formula, space group, system, method, remark, result
orthorhombic Pd-In compound Pd₅In, Cmmm, sheared by +1.2% between the [010] and [100] axes, optPBE-vdW, -, density of states within about 0.2 eV of the Fermi level 0.904 states/eV per atom
cubic Ti-Ru-Fe-Al compound TiRuFeAl, F4̄3m, -, SCAN+rVV10, -, density of states within about 0.2 eV of the Fermi level 0.814 states/eV per atom; mean Fermi velocity 2.539 10⁵ m/s; spin polarisation near the Fermi level -73.23 %; largest spin moment on one atom 1.140 μB
trigonal AlGa₂N₂P, P3m1, at 10 GPa, DFT (PBEsol), -, density of states within about 0.2 eV of the Fermi level 0.114 states/eV per atom
Cu2VSeS3, Cm, -, DFT (r2SCAN), -, density of states within about 0.2 eV of the Fermi level 0.696 states/eV per atom
trigonal Ti-Ta-Nb compound TiTa₂Nb₆, P3̄1m, -, mBEEF, -, density of states within about 0.2 eV of the Fermi level 1.359 states/eV per atom
trigonal Pt-Au-Pb compound PtAuPb₂, P3̄m1, -, SCAN+rVV10, -, density of states within about 0.2 eV of the Fermi level 0.400 states/eV per atom; mean Fermi velocity 9.163 10⁵ m/s
hexagonal CaPdP (calcium palladium phosphide), P6₃/mmc, -2% biaxial strain parallel to (101̄0), SCAN, -, density of states within about 0.2 eV of the Fermi level 0.592 states/eV per atom
triclinic Ag-Al compound Ag₅Al₄, P1̄, -, AM05, -, density of states within about 0.2 eV of the Fermi level 0.212 states/eV per atom
cubic W-Ir-Cu compound WIrCu₄, F4̄3m, -, rSCAN, -, density of states within about 0.2 eV of the Fermi level 0.574 states/eV per atom
triclinic Zr-Os-Ru compound Zr₈OsRu, P1̄, uniaxial [001] strain of +0.8%, DFT (PBEsol), -, "density of states within about 0.2 eV of the Fermi level 1.097 states/eV per atom; energy relative to the unstrained cell 0.726 meV/atom; uniaxial stress, positive in tension 1.316 GPa"
WRu3CoSi5, P4mm, +1.2% biaxial strain in the (001) plane, hybrid DFT (HSE06), -, "density of states within about 0.2 eV of the Fermi level 0.391 states/eV per atom; energy relative to the unstrained cell 5.892 meV/atom; mean in-plane stress, positive in tension 6.060 GPa"
tetragonal Ta-Co-Al compound TaCo₂Al₅, I4/mmm, at 1.5 GPa, r2SCAN+rVV10, -, density of states within about 0.2 eV of the Fermi level 0.152 states/eV per atom
orthorhombic OSi₃Ti₄, Cmmm, -, DFT (r2SCAN), -, density of states within about 0.2 eV of the Fermi level 0.622 states/eV per atom
PtCo2Ge4, R-3m, -, HISS, -, density of states within about 0.2 eV of the Fermi level 0.323 states/eV per atom
hexagonal W₂TiS₆ (tungsten titanium sulfide), P6̄m2, -, MGGAC, -, density of states within about 0.2 eV of the Fermi level 0.173 states/eV per atom
IrB2, Pmmn, at 5 GPa, WC, -, density of states within about 0.2 eV of the Fermi level 0.268 states/eV per atom
tetragonal sulphur, I4/mmm, at 2 GPa, r2SCAN+rVV10, -, density of states within about 0.2 eV of the Fermi level 0.297 states/eV per atom; mean Fermi velocity 9.572 10⁵ m/s
tetragonal Hf-Pd-Ni compound Hf₃PdNi₂, P4/mmm, -, r2SCAN+rVV10, -, density of states within about 0.2 eV of the Fermi level 0.859 states/eV per atom
rhombohedral Nb-Ru-Al compound Nb₃Ru₄Al, R3̄m, lattice parameters set to Nb₃Ru₄In values, DFT (LDA), "doubtful: the average over energy may be far from the value at the Fermi level itself, and can even change the other way", density of states within about 0.2 eV of the Fermi level 1.026 states/eV per atom
orthorhombic iridium monosilicide, Pmmn, -, DFT (r2SCAN), -, density of states within about 0.2 eV of the Fermi level 0.408 states/eV per atom; mean Fermi velocity 5.616 10⁵ m/s
hexagonal W₂Zr₃N₅ (tungsten zirconium nitride), P6̄m2, -, WC, -, density of states within about 0.2 eV of the Fermi level 0.260 states/eV per atom
trigonal Pt-Ru-Cu-Al compound PtRuCu₂Al₆, P3m1, -, DFT (PBEsol), -, density of states within about 0.2 eV of the Fermi level 0.264 states/eV per atom
orthorhombic La₄PtSe₃ (lanthanum platinum selenide), Cmmm, uniaxial [010] strain of -1%, DFT (PBEsol), -, "density of states within about 0.2 eV of the Fermi level 0.675 states/eV per atom; energy relative to the unstrained cell 1.069 meV/atom; uniaxial stress, positive in tension -1.211 GPa"
tetragonal Pd-Ni-Bi compound Pd₆NiBi, P4/mmm, "+2% strain along the [001] axis, no transverse cell relaxation", DFT (LDA), -, density of states within about 0.2 eV of the Fermi level 1.478 states/eV per atom; spin polarisation near the Fermi level -38.38 %; largest spin moment on one atom 0.621 μB; magnetocrystalline anisotropy (positive for an easy axis) -0.042 meV/atom; magnetocrystalline anisotropy per volume (positive for an easy axis) -0.451 MJ/m³; orbital moment of the most magnetic element 0.081 μB